diffusion of subsurface B toward the Co/Si-terminated CoSi2(110) surface (1.2 at./nm² of B, subsurface-to-surface migration between the most stable sites, starting depth up to 2.15 Å) was studied in r2SCAN+rVV10 on rescaled rev-vdW-DF2 geometries (remark: not checked against measurements; a host atom moved far off its site), where its overall barrier (without zero-point energy) equals 0.36 eV.

The etch step (*O)3SiF + HF(g) + HF(g) → (*O)2SiF2 + *OH + HF(g) (HF breaking the Si-O back bond, with a second HF as the proton's relay; once the site has reacted with 1 HF) on bare α-quartz SiO2(0001), closed by siloxane bridges (1.44 nm² cell) was studied in HSE06-D3(BJ)//r2SCAN+rVV10 with a ωB97M-V cluster correction (remark: r2SCAN+rVV10 missed its lab check on barriers; a better way to the gas may need less), where its overall barrier (largest rise from any state to a later one, desorption included) equals 0.90 eV.

Within HSE06-D3(BJ)//r2SCAN+rVV10, the reaction N-H* + Zr(OMe)4 → N-Zr(OMe)3* + MeOH (first ligand exchange) on NH2/NH-terminated β-Si3N4(0001) (6.0 and 6.0 nm⁻², respectively) (simulation box cross-sectional area: 1.50 nm2) (remark: r2SCAN+rVV10 missed its lab check on barriers; the path ends above the lowest product, and the step's own rise may be far lower) is found to have an overall barrier (largest rise from any state to a later one, desorption included) of 1.29 eV.

Within RPBE//r2SCAN+rVV10, the reaction OH* + AcOH → OAc* + H2O (surface group's replacement) on hydroxylated bixbyite In2O3(111) surface with a bridging OH density of 3.4 nm⁻² (slab model with a 1.78 nm² lateral cell) (remark: not checked against measurements; no saddle was found; the barrier from the intact adsorbed state is unknown; the product isn't quite the equation's) is found to have an overall barrier (largest rise from any state to a later one, desorption included) of 0.00 eV.

The etch step *RuO + *Cl → RuOCl(g) (the Ru is an adatom, and takes Cl from the terrace) on Ru(10-10) with 1.1 Cl per nm² on its terrace (0.92 nm² cell) was studied in r2SCAN+rVV10 (remark: not checked against measurements; r2SCAN+rVV10's magnetism here may be an artefact; the open-shell product is less sure; the saddle may be that of another motion), where its overall barrier (largest rise from any state to a later one, desorption included) equals 6.54 eV.

Within r2SCAN+rVV10 on rescaled rev-vdW-DF2 geometries, sulfur in-diffusion at W(100) (1.2 S/nm², surface → subsurface (2.15–4.3 Å), most stable sites) (remark: not checked against measurements; the saddle leads to a state with a displaced host atom) is found to have an overall barrier (without zero-point energy) of 6.93 eV.

The reaction O-H* + Hf(NMe2)4 → O-Hf(NMe2)3* + HNMe2 (first ligand exchange) on hydroxylated β-Ga2O3(010), with 5.8 terminal OH and 5.8 bridging OH per nm² (1.37 nm² cell) was studied in HSE06-D3(BJ)//r2SCAN+rVV10 (remark: r2SCAN+rVV10 missed its lab check on barriers; a barrierless path may exist; a lower path may exist; a surface atom is also pulled from its site; other bonds change too; the path ends above the lowest product, and the step's own rise may be far lower), where its overall barrier (largest rise from any state to a later one, desorption included) equals 0.86 eV.

Within BEEF-vdW on rescaled rev-vdW-DF2 geometries, O diffusion into the Si-terminated TaSi2(10-12) surface (adsorbed oxygen at 9.8 atoms per nm² (10 per cell), only the most loosely bound atom leaving the adlayer, from its most favorable surface site to its most favorable site at most 2.15 Å below the surface) (remark: not checked against measurements; metastable, as a structure with one of the layer's atoms under the surface lies lower; a whole plane shifted sideways, so it may depend on the slab's size) is found to have an overall barrier (without zero-point energy) of 2.21 eV.